Calculated properties

(111) surface of iridium carrying 3.9 F per nm² on the terrace, etch step *IrF4 + *F → IrF5(g) (the Ir is an adatom, and takes F from the terrace), surface unit cell of 1.02 nm² by transition-state theory on r2SCAN+rVV10 (remark: not checked against measurements; the products lie above the transition state) → log10 of the rate coefficient for barrier crossing in s⁻¹ at 25 °C 0.9, log10 of the rate coefficient for barrier crossing in s⁻¹ at 250 °C 6.2, log10 of the rate coefficient for barrier crossing in s⁻¹ at 600 °C 9.0
hydrogenated amorphous silicon carbon nitride (SiCN:H) with 39 at.% H (model composition Si₃₆N₂₂C₂₈H₅₄), reaction Si-N + HBr → Si-Br + H-N of one molecule with one Si-N bond, at one 1.76 Å bond picked for a low transition state, with the attacked Si bonded to 1 H, 1 N and 2 C, and the leaving N to 3 Si at angles of 112° and 128° to the bond, with the molecule beside it, before it reacts by r2SCAN+rVV10 (remark: the glass is a bond-switching model; the molecule is no longer intact at the start) → leaving-group distance d(Si–N_lg) at the attacked Si 1.87 Å, distance between the attacked Si and the Br of the molecule 3.78 Å, interatomic distance between the reacting molecule's Br and the migrating H 2.19 Å, separation between the departing nitrogen and the hydrogen being transferred 1.07 Å
pair of neutral F and Br atoms in vacuum, most stable electronic state found by scalar-relativistic r2SCAN → relative energy E_rel of the second-lowest vs. the lowest electronic configuration found at 0.2 Å 0.96 eV, relative energy E_rel of the second-lowest vs. the lowest electronic configuration found at 0.25 Å 0.85 eV, relative energy E_rel of the second-lowest vs. the lowest electronic configuration found at 0.45 Å 0.41 eV
a-HfO₂ with Ru(0001) top and bottom electrodes, model's 4 Ru atoms bonded to nine Ru in the electrode in a stack by PBEsol on r2SCAN geometries (remark: atoms' shifts narrowly missed their lab check; one small model of the interface; the stack has a lower, rebuilt form) → mean initial-state Ru 3d BE shift vs. the mean BE inside the electrode -0.28 eV, lowest Ru 3d binding energy shift in the initial-state approximation, relative to the average binding energy in the electrode interior -0.32 eV, highest Ru 3d binding energy shift in the initial-state approximation, relative to the average binding energy in the electrode interior -0.26 eV
gas-phase dissociative electron attachment e⁻ + Sn(O)Me2 → Sn(O)Me + CH3⁻ by r2SCAN-D4//ωB97X-D3(BJ) (remark: not checked against measurements) → thermochemical reaction threshold ΔE(0 K) 2.14 eV
an isolated pair of neutral Cr and Fe atoms, lowest electronic state found, head-on collision, by centre-of-mass energy by scalar-relativistic PBE0 (remark: not checked against measurements) → minimum internuclear distance at a collision energy of 1 eV 1.795 Å, minimum internuclear distance at a collision energy of 3 eV 1.544 Å, minimum internuclear distance at a collision energy of 10 eV 1.277 Å, minimum internuclear distance at a collision energy of 30 eV 1.099 Å, minimum internuclear distance at a collision energy of 100 eV 0.886 Å, minimum internuclear distance at a collision energy of 300 eV 0.691 Å
non-crystalline In–Ga–Zn oxide with [In]:[Ga]:[Zn] = 4:2:3, O atom (bonded to 2 In and 2 Zn; 3.50 Å from the defect) at interstitial H (charge +1; as a hydroxyl; nearest metals Zn at 2.2 Å, Zn at 2.6 Å, In at 2.6 Å, In at 2.7 Å and In at 2.8 Å) by LAK on r2SCAN geometries (remark: such values missed their lab check; a learned potential made the glass) → C_Q (e²qQ/h) of ¹⁷O 1.36 MHz
the gas-phase dissociation Ir(PF3) → Ir + PF3 by r2SCAN-D4//ωB97X-D3(BJ) (remark: not checked against measurements; includes a large, rough spin-orbit shift) → bond dissociation energy (BDE) at 0 K 2.83 eV
OH-terminated amorphous Ta₂O₅ (4.7 OH nm⁻²), reaction O-H* + MoO2Br2 → O-MoOBr2(OH)*, 1.27 nm² periodic slab, gas held at 10 Pa by transition-state theory on HSE06-D3(BJ)//r2SCAN+rVV10 (remark: r2SCAN+rVV10 missed its lab check on sticking probabilities; a higher saddle may lie on the way; includes a surface proton's move; one patch of a glass that a learned potential made; other bonds change too; the slab has a lower form; with estimated vibrations) → log10 of the rate constant from the adsorbed state in s⁻¹ at 250 °C 10.7
gaseous phenol⁺, doublet, cation of: phenol by ωB97X-D3(BJ) → zero point energy (ZPE) 2.874 eV
TaF₄ + SiCl₃F abstraction channel of the gas-phase TaF₅ + SiCl₃ reaction by ωB97M-V//ωB97X-D3(BJ) (remark: this method missed its lab check on transition metals' reaction enthalpies; strong spin-orbit coupling is left out) → H(products) − H(reactants) at 298 K -74.7 kJ mol⁻¹, Gibbs free energy of reaction at 100 °C and 1 bar -75.7 kJ mol⁻¹, Gibbs free energy of reaction at 200 °C and 1 bar -76.1 kJ mol⁻¹, Gibbs free energy of reaction at 300 °C and 1 bar -76.5 kJ mol⁻¹, Gibbs free energy of reaction at 400 °C and 1 bar -77.0 kJ mol⁻¹
polar orthorhombic Hf₀.₅Zr₀.₅O₂ with Ce substituting for 6.25% of the cations, (111)-oriented film at -1% biaxial strain, single Hf₁₅Zr₁₅Ce₂O₆₄ special quasirandom structure by DFT (PBEsol) (remark: not checked against measurements) → a 5.231 Å, lattice constant b 5.049 Å, cell length c 5.074 Å